Simulation summary

Co3Cr3Te2O16 (space group Cm, monoclinic) / r2SCAN+U / mean Bader charge on cobalt atoms 1.55 e / mean Bader charge on chromium atoms 1.99 e / mean Bader charge on tellurium atoms 3.38 e / mean Bader charge on oxygen atoms -1.09 e
BaCaGaGeN (space group P2_1/m, monoclinic) / DFT-r2SCAN / single-crystal elastic constant C11 73.6 GPa / single-crystal elastic constant C12 25.7 GPa / single-crystal elastic constant C13 26.4 GPa / single-crystal elastic constant C22 129 GPa / single-crystal elastic constant C23 17.2 GPa / single-crystal elastic constant C33 81.5 GPa
ScZn12 (space group I4/mmm, tetragonal) / DFT-r2SCAN / Vzz(Sc) 0.33 ×10²¹ V/m² / asymmetry parameter η of the Sc EFG tensor 0.00 / Sc quadrupolar coupling constant CQ (absolute value) 1.78 MHz / Sc NQR frequency ν_NQR (highest line) 0.381 MHz
PuCdSb2 (space group P4/nmm, tetragonal) / r2SCAN+rVV10 / mean atomic volume 25.7 A^3/atom
CoFeCrO4 (space group Imma, orthorhombic) / r2SCAN+U / bulk modulus B0 200 GPa
TiIrPdAl (space group I-4m2, tetragonal) / DFT-r2SCAN / ⟨ε2^inter⟩ (800–2500 nm) 30
K3Ta3O6(BO3)2 (space group P-62m) / DFT-r2SCAN / dE_g/dP 20.5 meV/GPa / theoretical volume deformation potential of the band gap aV -3.39 eV / hydrostatic bulk modulus 166 GPa
Sr2RhPt3Ge4 (space group P-4m2, tetragonal) / DFT-r2SCAN / avg. Bader vol. (Sr) 17.4 Å³ / avg. Bader vol. (Rh) 20.1 Å³ / avg. Bader vol. (Pt) 24.3 Å³ / avg. Bader vol. (Ge) 16.4 Å³